Computed values

We ran LAK on r2SCAN geometries on an H atom (neighbours Ga at 1.66 Å (which has 3 O), In at 1.97 Å (5 O); nearest O at 2.61 and 2.69 Å) at an O vacancy holding one H (charge +1; as H on metal; the missing O was bonded to 2 In and 1 Ga; nearest metals Ga at 1.9 Å, In at 2.2 Å, In at 2.4 Å, Ga at 3.0 Å and Ga at 3.4 Å) in amorphous oxide of In and Ga in the atomic ratio 1:2 (remark: such values missed their lab check, which had only other elements; a learned potential made the glass) and found that its C_Q(²H) is 0.071 MHz and its ηQ is 0.25.
When an H atom (neighbours Zn at 1.56 Å (which has 3 O); nearest O at 2.58 and 2.66 Å) at interstitial H (charge -1; as H on metal; nearest metals Zn at 1.6 Å, Ga at 2.6 Å, Ga at 2.7 Å, Ga at 3.1 Å and Ga at 3.1 Å) in a-In–Ga–Zn–O with cation ratio In:Ga:Zn = 2:3:1 is calculated with r2SCAN meta-GGA (remark: such values missed their lab check, which had only other elements; a learned potential made the glass; usually not the lowest form at this charge), the C_Q(²H) is 0.062 MHz and the ηQ is 0.11.
When an H atom (neighbours Ga at 1.55 Å (which has 3 O); nearest O at 2.72 and 2.72 Å) at an O vacancy holding one H (charge -1; as H on metal; the missing O was bonded to 2 Ga and 1 Zn; nearest metals Ga at 2.0 Å, Ga at 2.2 Å, In at 2.6 Å, Zn at 2.6 Å and Ga at 3.3 Å) in a-InGaZnO4 (low density, 5.24 g/cc) is calculated with LAK on r2SCAN geometries (remark: such values missed their lab check, which had only other elements; a learned potential made the glass; it may ionize in a larger cell; metals trap two of the electrons, and in HSE06 such forms are almost never as stable as charge +1), the C_Q(²H) is 0.084 MHz and the ηQ is 0.04.
When an H atom (neighbours Ga at 1.56 Å (which has 3 O); nearest O at 2.61 and 2.61 Å) at interstitial H (charge -1; as H on metal; nearest metals Ga at 1.6 Å, Zn at 2.6 Å, Zn at 2.9 Å, Zn at 3.0 Å and Zn at 3.0 Å) in a-In–Ga–Zn–O with cation ratio In:Ga:Zn = 1:1:4 is calculated with HSE06 on r2SCAN geometries (remark: such values missed their lab check, which had only other elements; a learned potential made the glass; usually not the lowest form at this charge), the C_Q(²H) is 0.073 MHz and the ηQ is 0.00.
We ran HSE06 on r2SCAN geometries on an H atom (neighbours In at 1.87 Å (which has 5 O), In at 1.93 Å (5 O); nearest O at 2.35 and 2.52 Å) at interstitial H (charge -1; as H on metal; nearest metals In at 1.9 Å, In at 1.9 Å, Ga at 2.8 Å, Ga at 2.9 Å and In at 3.2 Å) in amorphous In-Ga-Zn oxide (In:Ga:Zn = 4:2:3) (remark: such values missed their lab check, which had only other elements; a learned potential made the glass; usually not the lowest form at this charge) and found that its C_Q(²H) is 0.074 MHz and its ηQ is 0.04.
We ran HSE06 on r2SCAN geometries on an H atom (of a hydroxyl; nearest O at 0.969 and 2.34 Å; its O has Ga at 1.92 Å (which has 5 O), Ga at 2.02 Å (4 O)) at interstitial H (charge -1; as a hydroxyl; nearest metals Ga at 2.4 Å, Ga at 2.5 Å, Ga at 2.9 Å, In at 3.1 Å and Ga at 3.3 Å) in amorphous In-Ga-Zn oxide (In:Ga:Zn = 1:4:1) (remark: such values missed their lab check, which had only other elements; a learned potential made the glass; metals trap two of the electrons, and in HSE06 such forms are almost never as stable as charge +1) and found that its C_Q(²H) is 0.293 MHz and its ηQ is 0.05.
When an H atom (of a hydroxyl; nearest O at 1.010 and 1.59 Å; its O has Zn at 1.99 Å (which has 4 O), In at 2.19 Å (4 O), In at 2.35 Å (6 O)) at an O vacancy holding two H (charge +2; as one H on metal and a hydroxyl; the missing O was bonded to 2 In and 1 Zn; nearest metals Zn at 1.9 Å, In at 2.0 Å, In at 2.3 Å, In at 3.2 Å and In at 3.4 Å) in amorphous oxide of In and Zn in the atomic ratio 1:1 is calculated with r2SCAN meta-GGA (remark: such values missed their lab check, which had only other elements; a learned potential made the glass), the C_Q(²H) is 0.166 MHz and the ηQ is 0.05.
When an H atom (neighbours In at 1.77 Å (which has 5 O), In at 2.18 Å (5 O); nearest O at 2.21 and 2.58 Å) at interstitial H (charge -1; as H on metal; nearest metals In at 1.8 Å, In at 2.2 Å, In at 2.5 Å, In at 3.0 Å and In at 3.1 Å) in amorphous oxide of In and Ga in the atomic ratio 3:1 is calculated with HSE06 on r2SCAN geometries (remark: such values missed their lab check, which had only other elements; a learned potential made the glass; usually not the lowest form at this charge), the C_Q(²H) is 0.046 MHz and the ηQ is 0.30.
When an H atom (of a hydroxyl; nearest O at 0.971 and 2.15 Å; its O has Zn at 2.03 Å (which has 4 O), Zn at 2.17 Å (3 O), In at 2.22 Å (6 O)) at interstitial H (charge -1; as a hydroxyl; nearest metals Zn at 2.3 Å, Zn at 2.4 Å, In at 2.5 Å, Zn at 2.8 Å and Zn at 3.1 Å) in amorphous In-Ga-Zn oxide (In:Ga:Zn = 1:1:2) is calculated with LAK on r2SCAN geometries (remark: such values missed their lab check, which had only other elements; a learned potential made the glass; metals trap two of the electrons, and in HSE06 such forms are almost never as stable as charge +1), the C_Q(²H) is 0.286 MHz and the ηQ is 0.03.
When an H atom (neighbours Zn at 1.67 Å (which has 3 O), In at 1.87 Å (5 O); nearest O at 2.31 and 2.60 Å) at an O vacancy holding one H (charge -1; as H on metal; the missing O was bonded to 2 In and 2 Zn; nearest metals In at 1.3 Å, In at 1.7 Å, In at 2.8 Å, Zn at 3.8 Å and Ga at 3.8 Å) in amorphous In-Ga-Zn oxide (In:Ga:Zn = 3:1:2) is calculated with LAK on r2SCAN geometries (remark: such values missed their lab check, which had only other elements; a learned potential made the glass; metals trap two of the electrons, and in HSE06 such forms are almost never as stable as charge +1), the C_Q(²H) is 0.077 MHz and the ηQ is 0.16.
We ran HSE06 on r2SCAN geometries on an H atom (neighbours Zn at 1.67 Å (which has 4 O), In at 1.94 Å (5 O); nearest O at 2.76 and 2.77 Å) at interstitial H (charge -1; as H on metal; nearest metals Zn at 1.7 Å, In at 1.9 Å, In at 3.0 Å, In at 3.3 Å and Ga at 3.4 Å) in a-In–Ga–Zn–O with cation ratio In:Ga:Zn = 3:1:1 (remark: such values missed their lab check, which had only other elements; a learned potential made the glass; usually not the lowest form at this charge) and found that its C_Q(²H) is 0.065 MHz and its ηQ is 0.27.
We ran HSE06 on r2SCAN geometries on an H atom (neighbours In at 1.89 Å (which has 5 O), In at 2.04 Å (5 O), In at 2.22 Å (5 O); nearest O at 2.53 and 2.60 Å) at interstitial H (charge -1; as H on metal; nearest metals In at 1.9 Å, In at 2.0 Å, In at 2.2 Å, Zn at 2.9 Å and Ga at 3.2 Å) in a-In–Ga–Zn–O with cation ratio In:Ga:Zn = 2:2:1 (remark: such values missed their lab check, which had only other elements; a learned potential made the glass; usually not the lowest form at this charge) and found that its C_Q(²H) is 0.032 MHz and its ηQ is 0.76.
When an H atom (of a hydroxyl; nearest O at 1.004 and 1.61 Å; its O has In at 2.13 Å (which has 6 O), In at 2.18 Å (6 O), In at 2.51 Å (5 O)) at interstitial H (charge -1; as a hydroxyl; nearest metals In at 2.8 Å, In at 2.8 Å, In at 2.9 Å, In at 3.0 Å and In at 3.1 Å) in a-In–Ga–Zn–O with cation ratio In:Ga:Zn = 2:1:1 is calculated with r2SCAN meta-GGA (remark: such values missed their lab check, which had only other elements; a learned potential made the glass; it may ionize in a larger cell; metals trap two of the electrons, and in HSE06 such forms are almost never as stable as charge +1; includes a lasting rearrangement of the glass), the C_Q(²H) is 0.185 MHz and the ηQ is 0.04.
We ran HSE06 on r2SCAN geometries on an H atom (neighbours In at 1.93 Å (which has 5 O), In at 2.03 Å (6 O); nearest O at 2.53 and 2.59 Å) at interstitial H (charge -1; as H on metal; nearest metals In at 1.9 Å, In at 2.0 Å, In at 2.9 Å, In at 3.0 Å and In at 3.2 Å) in non-crystalline In2O3 (remark: such values missed their lab check, which had only other elements; a learned potential made the glass; usually not the lowest form at this charge; the sign means little, as η is near 1) and found that its C_Q(²H) is -0.026 MHz and its ηQ is 0.93.
When an H atom (neighbours In at 1.84 Å (which has 5 O), In at 2.12 Å (5 O); nearest O at 2.61 and 2.63 Å) at interstitial H (charge -1; as H on metal; nearest metals In at 1.8 Å, In at 2.1 Å, In at 2.8 Å, In at 2.8 Å and In at 2.8 Å) in a-In–Ga–Zn–O with cation ratio In:Ga:Zn = 10:1:1 is calculated with LAK on r2SCAN geometries (remark: such values missed their lab check, which had only other elements; a learned potential made the glass; usually not the lowest form at this charge), the C_Q(²H) is 0.040 MHz and the ηQ is 0.58.
We ran HSE06 on r2SCAN geometries on an H atom (neighbours In at 1.87 Å (which has 5 O), In at 2.00 Å (5 O); nearest O at 2.47 and 2.51 Å) at interstitial H (charge -1; as H on metal; nearest metals In at 1.9 Å, In at 2.0 Å, Ga at 2.8 Å, Ga at 3.0 Å and In at 3.5 Å) in a-In–Ga–Zn–O with cation ratio In:Ga:Zn = 3:2:1 (remark: such values missed their lab check, which had only other elements; a learned potential made the glass; the structure isn't a minimum in HSE06; usually not the lowest form at this charge) and found that its C_Q(²H) is 0.038 MHz and its ηQ is 0.75.
When an H atom (neighbours Zn at 1.71 Å (which has 3 O), Zn at 1.72 Å (2 O); nearest O at 2.68 and 2.86 Å) at an O vacancy holding two H (charge 0; as two H on metals; the missing O was bonded to 1 Ga and 3 Zn; nearest metals Zn at 1.6 Å, Ga at 1.9 Å, Zn at 1.9 Å, Zn at 3.0 Å and Zn at 3.2 Å) in amorphous oxide of Ga and Zn in the atomic ratio 1:2 is calculated with r2SCAN meta-GGA (remark: such values missed their lab check, which had only other elements; a learned potential made the glass), the C_Q(²H) is 0.042 MHz and the ηQ is 0.77.
We ran r2SCAN meta-GGA on an H atom (of a hydroxyl; nearest O at 0.993 and 1.82 Å; its O has In at 2.21 Å (which has 6 O), In at 2.32 Å (6 O), In at 2.34 Å (5 O)) at interstitial H (charge +1; as a hydroxyl; nearest metals In at 2.5 Å, Ga at 2.7 Å, In at 2.7 Å, In at 2.9 Å and Ga at 2.9 Å) in a-In–Ga–Zn–O with cation ratio In:Ga:Zn = 2:1:2 (remark: such values missed their lab check, which had only other elements; a learned potential made the glass) and found that its C_Q(²H) is 0.216 MHz and its ηQ is 0.05.
We ran HSE06 on r2SCAN geometries on an H atom (neighbours Ga at 1.52 Å (which has 3 O), Ga at 1.90 Å (3 O); nearest O at 2.17 and 2.59 Å) at an O vacancy holding one H (charge -1; as H on metal; the missing O was bonded to 3 Ga; nearest metals Ga at 1.5 Å, Ga at 1.7 Å, Ga at 2.1 Å, Ga at 3.2 Å and Ga at 3.4 Å) in amorphous Ga-Zn oxide (Ga:Zn = 5:1) (remark: such values missed their lab check, which had only other elements; a learned potential made the glass; metals trap two of the electrons, and in HSE06 such forms are almost never as stable as charge +1) and found that its C_Q(²H) is 0.111 MHz and its ηQ is 0.07.
When an H atom (neighbours Zn at 1.63 Å (which has 3 O), Zn at 1.65 Å (3 O), In at 2.40 Å (3 O); nearest O at 2.45 and 2.72 Å) at an O vacancy holding one H (charge -1; as H on metal; the missing O was bonded to 2 In and 2 Zn; nearest metals Zn at 2.0 Å, Zn at 2.1 Å, In at 2.1 Å, In at 2.3 Å and In at 3.7 Å) in amorphous In-Ga-Zn oxide (In:Ga:Zn = 5:1:6) is calculated with HSE06 on r2SCAN geometries (remark: such values missed their lab check, which had only other elements; a learned potential made the glass; metals trap two of the electrons, and in HSE06 such forms are almost never as stable as charge +1; includes a lasting rearrangement of the glass), the C_Q(²H) is -0.055 MHz and the ηQ is 0.76.
When an H atom (of a hydroxyl; nearest O at 0.984 and 1.78 Å; its O has Ga at 1.90 Å (which has 4 O), In at 2.61 Å (6 O)) at interstitial H (charge +1; as a hydroxyl; nearest metals Ga at 2.4 Å, In at 2.6 Å, In at 2.7 Å, In at 2.8 Å and In at 3.1 Å) in amorphous In-Ga-Zn oxide (In:Ga:Zn = 2:1:3) is calculated with HSE06 on r2SCAN geometries (remark: such values missed their lab check, which had only other elements; a learned potential made the glass), the C_Q(²H) is 0.232 MHz and the ηQ is 0.08.
We ran LAK on r2SCAN geometries on an H atom (neighbours In at 1.91 Å (which has 4 O), In at 1.93 Å (6 O); nearest O at 2.54 and 2.57 Å) at interstitial H (charge -1; as H on metal; nearest metals In at 1.9 Å, In at 1.9 Å, Ga at 2.5 Å, Ga at 2.6 Å and In at 3.2 Å) in amorphous oxide of In and Ga in the atomic ratio 2:1 (remark: such values missed their lab check, which had only other elements; a learned potential made the glass; usually not the lowest form at this charge; includes a lasting rearrangement of the glass) and found that its C_Q(²H) is 0.036 MHz and its ηQ is 0.75.
When an H atom (of a hydroxyl; nearest O at 0.972 and 2.25 Å; its O has Zn at 2.02 Å (which has 4 O), Zn at 2.04 Å (4 O), Zn at 2.20 Å (5 O)) at interstitial H (charge +1; as a hydroxyl; nearest metals Zn at 2.4 Å, Zn at 2.4 Å, Zn at 2.6 Å, Zn at 2.7 Å and Zn at 2.7 Å) in amorphous oxide of In and Zn in the atomic ratio 1:5 is calculated with r2SCAN meta-GGA (remark: such values missed their lab check, which had only other elements; a learned potential made the glass), the C_Q(²H) is 0.279 MHz and the ηQ is 0.04.
When an H atom (neighbours Zn at 1.74 Å (which has 3 O), In at 1.86 Å (4 O); nearest O at 2.63 and 2.63 Å) at an O vacancy holding one H (charge +1; as H on metal; the missing O was bonded to 1 In and 3 Zn; nearest metals Zn at 1.9 Å, In at 2.1 Å, Zn at 2.3 Å, Zn at 2.8 Å and Zn at 3.2 Å) in amorphous oxide of In and Zn in the atomic ratio 1:3 is calculated with HSE06 on r2SCAN geometries (remark: such values missed their lab check, which had only other elements; a learned potential made the glass), the C_Q(²H) is 0.064 MHz and the ηQ is 0.27.
We ran LAK on r2SCAN geometries on an H atom (of a hydroxyl; nearest O at 1.007 and 1.55 Å; its O has Zn at 1.90 Å (which has 4 O), Zn at 2.05 Å (4 O)) at interstitial H (charge -1; as a hydroxyl; nearest metals Zn at 2.3 Å, Zn at 2.4 Å, Zn at 2.5 Å, In at 2.8 Å and Zn at 3.0 Å) in amorphous oxide of In and Zn in the atomic ratio 1:2 (remark: such values missed their lab check, which had only other elements; a learned potential made the glass; metals trap two of the electrons, and in HSE06 such forms are almost never as stable as charge +1) and found that its C_Q(²H) is 0.169 MHz and its ηQ is 0.09.
We ran LAK on r2SCAN geometries on an H atom (of a hydroxyl; nearest O at 1.000 and 1.75 Å; its O has Ga at 1.95 Å (which has 5 O), Zn at 2.10 Å (4 O), Zn at 2.10 Å (5 O)) at interstitial H (charge +1; as a hydroxyl; nearest metals Ga at 2.4 Å, Zn at 2.5 Å, Zn at 2.5 Å, Ga at 2.7 Å and Ga at 2.8 Å) in amorphous oxide of Ga and Zn in the atomic ratio 2:1 (remark: such values missed their lab check, which had only other elements; a learned potential made the glass) and found that its C_Q(²H) is 0.191 MHz and its ηQ is 0.05.
We ran LAK on r2SCAN geometries on an H atom (of a hydroxyl; nearest O at 0.980 and 1.79 Å; its O has In at 2.13 Å (which has 5 O), In at 2.37 Å (5 O), In at 2.45 Å (6 O)) at interstitial H (charge -1; as a hydroxyl; nearest metals In at 2.4 Å, Zn at 2.5 Å, In at 2.5 Å, In at 2.8 Å and In at 2.9 Å) in a-In–Ga–Zn–O with cation ratio In:Ga:Zn = 4:1:1 (remark: such values missed their lab check, which had only other elements; a learned potential made the glass; metals trap two of the electrons, and in HSE06 such forms are almost never as stable as charge +1; includes a lasting rearrangement of the glass) and found that its C_Q(²H) is 0.245 MHz and its ηQ is 0.06.
We ran LAK on r2SCAN geometries on an H atom (of a hydroxyl; nearest O at 0.972 and 2.12 Å; its O has Ga at 1.92 Å (which has 5 O), Ga at 1.99 Å (6 O)) at interstitial H (charge -1; as a hydroxyl; nearest metals Ga at 2.3 Å, Ga at 2.5 Å, Ga at 2.6 Å, Ga at 2.9 Å and Ga at 3.2 Å) in non-crystalline Ga2O3 (remark: such values missed their lab check, which had only other elements; a learned potential made the glass; metals trap two of the electrons, and in HSE06 such forms are almost never as stable as charge +1; includes a lasting rearrangement of the glass) and found that its C_Q(²H) is 0.275 MHz and its ηQ is 0.06.